compound	symmetry	method	crystal density [g/cm^3]	ΔE vs. competing phases [meV per atom]	atomisation energy per atom [eV atom⁻¹]	N(EF) [per eV per atom]
TiVB2	Amm2	r2SCAN	5.14	17	6.33	0.47